Computed values

crystal	symmetry	case	theory	remark	result
elementary step CHCO* → CHC* + O* on CH$_{3}$C-covered Rh(111) with 6.0 preadsorbed CH$_{3}$C per nm²	-	lateral cell area: 1.01 nm²	rev-vdW-DF2	not checked against measurements	reaction energy with each species adsorbed separately 0.93 eV
polar orthorhombic (Pca21) HfO2 with Sr on 3.12% of the cation sites and compensating vacancies on 1.56% of the O sites	-	(111) film at +3% biaxial strain, one quasi-random Hf31SrO63 cell	r2SCAN+rVV10	-	density 9.972 g/cm³; effective polar phonon wavenumber 265 cm-1
β-Si3N4	P63/m	As on N's site, 6h N site, neutral, As relaxed off the site, 1e20 defects/cm³, averaged over directions	HSE06 (partly with r2SCAN force constants) + T-matrix and Boltzmann transport	the same calculation in r2SCAN missed its lab check; may not be converged in the phonon mesh; this method makes the pure crystal's conductivity far too high	κ$_{lat}$ at 300 K with the defects modeled as pure mass disorder 99.7 W m⁻¹ K⁻¹; LTC at 300 K with the defect modelled solely by changes in interatomic force constants 110 W m⁻¹ K⁻¹
amorphous Al$_{2}$O$_{3}$ with 7.2 OH/nm²	-	isopropoxodimethylaluminium adsorbed on a full inhibitor layer of (dimethylamino)trimethylsilane (bound by SiMe3(NMe2) + H* → SiC3H9* + C2H7N; 2.7 per nm²), less one molecule per cell,, slab cell with a surface area of 1.11 nm²	HSE06-D3(BJ)//r2SCAN+rVV10	not checked against measurements; one patch of a glass that a learned potential made; the slab has a lower form	molecular E$_{ads}$, negative for exothermic adsorption -2.41 eV
Ru(0001) with a quarter monolayer of atomic oxygen adsorbed at hcp hollows in a (2×2) arrangement	-	O atom (bonded to C, and to Ru of the surface) of intact adsorbed HCOOH, at a coverage of 0.99/nm²	r2SCAN ΔSCF on r2SCAN+rVV10 geometries	-	O 1s BE (vs. E$_{F}$, one-point calibration to experiment) 532.23 eV
amorphous SiO2 of low density	-	one Ar atom, at one cell's bottleneck, in a ring of 8 Si and 8 O atoms, centred 2.74 Å from the nearest atom of the undisturbed glass, closest contact Ar to O 2.90 Å	r2SCAN+rVV10	not checked against measurements; the glass is a bond-switching model	permeation barrier (highest point on the lowest-barrier path through the glass, relative to the free gas) 0.01 eV; activation energy for diffusion, from the most stable site to the top of the easiest path through the glass 0.27 eV; zero-point energy (ZPE) correction to the energy barrier for permeation 0.01 eV
amorphous InGaZnO$_{4}$ with a low mass density of 4.75 g cm⁻³	-	O atom (bonded to 1 Ga and 2 Zn; 2.66 Å from the defect) at an O vacancy (charge +2; the missing O was bonded to 1 In and 3 Zn; nearest metals In at 2.0 Å, Zn at 2.0 Å, Zn at 2.3 Å, Zn at 3.1 Å and Zn at 3.2 Å)	HSE06 on r2SCAN geometries	such values missed their lab check; a learned potential made the glass	¹⁷O C_Q 5.99 MHz
free-standing (100) slab of polar orthorhombic (Pca21) ZrO$_{2}$ with 6 cation layers	-	polar axis: c, adsorbed NH$_{3}$: 2 per face, cell area: 26 Å²	HSE06 on r2SCAN+rVV10 geometries	not checked against measurements; sensitive to the arrangement of H; the k-mesh can miss a band edge	ionisation energy I (mean of top and bottom faces) 5.13 eV
OSG (SiCOH) with two methyl groups per three Si atoms (modeled as Si$_{27}$C$_{18}$O$_{45}$H$_{54}$)	-	reaction Si-O + HBr → Si-Br + H-O of one molecule with one Si-O bond, for one representative 1.62 Å Si–O bond, attacked Si coordinated by 4 O, leaving O by 2 Si, Si–O–Si angle 139°	rev-vdW-DF2 on r2SCAN+rVV10 geometries	the same calculation in r2SCAN+rVV10 missed its lab check on reaction energies; the glass is a bond-switching model	energy of reaction from the separated gas molecule and glass, negative when energetically favored 0.50 eV
clean Cu(111) surface	-	tricarbonyl(2,3-dimethylbutadiene)ruthenium adsorbed on a full inhibitor layer of acetylacetone (enol) (bound by Hacac → C5H7O2* + ½ H2; 2.7 per nm²), less one molecule per cell,, slab cell with a surface area of 1.48 nm²	r2SCAN+rVV10	not checked against measurements; the inhibitors move aside, over an unknown barrier	molecular E$_{ads}$, negative for exothermic adsorption -1.04 eV
tellurium atom replacing selenium in a free-standing 1T-HfSe$_{2}$ monolayer	-	-	r2SCAN+rVV10	a lower bound, as the guest's own compounds aren't counted; not checked against measurements	formation energy of the neutral defect (Hf-rich, Te from solid Te) -1.29 eV; formation energy of the neutral defect (Se-rich, Te from solid Te) 0.91 eV
surface reaction Ir(CH$_{2}$CHCH$_{2}$)(CO)$_{3}$* + O* ⟶ Ir(CO)$_{3}$* + CH$_{2}$CH(CH$_{2}$)O* on the Ir(211) slab	-	-	harmonic transition-state theory on optB88-vdW//rev-vdW-DF2	the same calculation in rev-vdW-DF2 missed its lab check on barriers; the barrier may be far too high, as the path may not begin at the reactant's lowest pose; only an estimate, as no saddle converged; further bonds break past the saddle	log10 of the forward rate constant in site⁻¹ s⁻¹ at 200 °C and unit coverages -1.0; log10 of the forward rate constant in site⁻¹ s⁻¹ at 300 °C and unit coverages 1.6; log10 of the forward rate constant in site⁻¹ s⁻¹ at 400 °C and unit coverages 3.4; log10 k$_{b}$ (s⁻¹ per site, unit coverages) at 300 °C -7.1
bare, unpassivated (100) TiN	-	O atom (bonded to C; O-C 1.14 Å) of intact adsorbed W(CO)6, at a coverage of 0.86/nm²	r2SCAN on r2SCAN+rVV10 geometries	-	ground-state partial charge on O from Bader analysis -1.13 e
an O vacancy with added SH near the interface of amorphous HfO2 on amorphous In2O3	-	0.6 Å into the amorphous In2O3 from interface 1	HSE	one site in one model; one charge is only metastable; the glass itself may hold the carrier; the passivant doesn't stay bonded at the defect; includes a wider rearrangement of the stack; this method missed its lab check	(+3/+2) charge transition level above the VBM of amorphous In$_{2}$O$_{3}$ 3.02 eV
gas-phase dissociative ionization e⁻ + InMe(NMe3) → In(NMe3) + CH3⁺ + 2 e⁻	-	-	ωB97M-V//ωB97X-D3(BJ)	not checked against measurements	reaction threshold energy from thermochemistry at 0 K 12.09 eV
c-boron nitride	-	boron on the nitrogen site, most favourable atomic arrangement for each defect charge	r²SCAN	the spin is unsure; not checked against measurements	ε(0/-) − E$_{v}$ 2.02 eV; rate of change with pressure of E$_{T}$ − E$_{V}$ for the (0/-1) level 2 meV/GPa; d(E$_{C}$ − E$_{T}$)/dp, 0/-1 level 1 meV/GPa
gaseous HfBr3	-	name: hafnium tribromide	ωB97M-V//ωB97X-D3(BJ)	-	Hf(5d) character of the attached electron's orbital at the anion's equilibrium geometry 56 %; Hf(6s) character of the attached electron's orbital at the anion's equilibrium geometry 38 %; excess-electron MO fraction outside the free atoms' occupied AO shells (optimized anion) 6 %; RMS radius of the excess-electron orbital in the relaxed anion 2.0 Å
reaction MoO2(acac)2(g) + CH3CH2OH(g) → Mo(s) + 5 CH2CHOH(g) + 2 CO(g)	-	acac: acetylacetonate	ωB97M(2) with measured sublimation enthalpies	the same calculation in ωB97M-V missed its lab check	reaction enthalpy ΔH at T = 298 K 6.88 eV
gas-phase dissociative electron attachment e⁻ + ScEtCl2 → ScEtCl + Cl⁻	-	-	PBE0-D3(BJ)//ωB97X-D3(BJ)	not checked against measurements	reaction threshold energy from thermochemistry at 0 K 1.82 eV
clean Si(001)-2x1 with its in-plane lattice constant changed by +1.5%	-	neutral Ge atom on Si's site, lateral cell area of 2.44 nm²	rev-vdW-DF2//r2SCAN+rVV10	r2SCAN+rVV10 missed its lab check	ΔE$_{seg}$ (L9 → L1, surface layer), <0 favourable -0.39 eV; second-layer (first subsurface layer) segregation energy, referenced to the ninth layer, negative if favourable -0.05 eV; ΔE(9→3) between dimer rows, negative when favorable -0.06 eV; ΔE(9→3) under a dimer row, negative when favorable 0.03 eV; E(layer 4, between dimer rows) − E(layer 9) -0.05 eV; layer-9-to-layer-4 segregation energy, beneath-dimer-row position, negative values favour segregation 0.02 eV
amorphous HfO$_{2}$ with 6.7 OH/nm²	-	reaction Hf(NMe2)4 → Hf(NMe2)3* + NMe2* (Hf(NMe2)4 = tetrakis(dimethylamido)hafnium), slab cell with a surface area of 1.19 nm²	ωB97M-V//r2SCAN+rVV10	r2SCAN+rVV10 missed its lab check on barriers; one patch of a glass that a learned potential made	transition-state energy referenced to the reactants at infinite separation -2.29 eV
CoCl on the mixed aluminum/cobalt-terminated CoAl (110) surface	-	-	rev-vdW-DF2	this method missed its lab check; the program warned about an electronic state	formation energy relative to Co(s), HCl(g) and H$_{2}$(g) -0.55 eV
Si substituting for Rh at the Σ5 (310)[001] symmetric tilt grain boundary in CsCl-type RhAl	-	substituting on the most compressed Rh site, one solute atom per 0.84 nm²	r²SCAN	not checked against measurements	segregation energy relative to a substitutional site in bulk RhAl (negative = favorable segregation) -0.57 eV
bulk crystalline TiO$_{2}$	P42/mnm	etch reaction TiO2(s) + 4 Hacac(g) → Ti(acac)4(g) + 2 H2O(g)	r2SCAN+rVV10	-	overall reaction energy, normalised to the number of atoms removed 0.70 eV